formula & space group & system & method & remark & average volume per atom [Å3/atom] \\
\hline
ZrIn₂Si & I4/mmm, tetragonal & - & r2SCAN meta-GGA & - & 20.2 \\
HfRuIrAl & F4̄3m, cubic & [111] axis strained uniaxially by -1% & vdW-DF2 & - & 16.4 \\
Sn₃Ge₈Pb & P3m1, trigonal & - & r2SCAN+rVV10 & - & 26.9 \\
TaVGe & P4/nmm & - & MACE-MPA-0 (machine-learned potential) & - & 15.2 \\
Ca₄AuCu & I422, tetragonal & (001) in-plane biaxial strain of -1% & SevenNet-0 (machine-learned potential) & - & 29.0 \\
ZrGe₂O₆ & Cm, monoclinic & - & rigid-ion Morse (force field) & doubtful & 10.9 \\
MgHfPd2 & Fm-3m & +2% biaxial strain in the (111) plane & HSE06 hybrid DFT & - & 17.4 \\
Sn₂SeS₃ & R3̄m, rhombohedral & - & r2SCAN+rVV10 & - & 24.2 \\
In3Ga2P3As2 & Imm2 & - & HSE06 hybrid DFT & - & 24.5 \\
RbO & Immm & - & HSE06 hybrid DFT & - & 22.6 \\
KBaBO3 & C2/m & - & SevenNet-0 (machine-learned potential) & - & 16.1 \\
Cs₂KRbSeS & I2₁2₁2₁, orthorhombic & - & r2SCAN meta-GGA & - & 43.6 \\
TiNi4Pt & F-43m & - & SCAN+rVV10 & - & 11.7 \\
Sc₄Zr₂Bi₂ON & I4/mmm, tetragonal & - & GGA-PBEsol & - & 17.8 \\
CuAgZnSiTe₄ & I4̄, tetragonal & - & HSE06 hybrid DFT & - & 28.5 \\
Si₃C & P4̄m2, tetragonal & (001) in-plane biaxial strain of +0.8% & PET-OMat-S (machine-learned potential) & - & 15.0 \\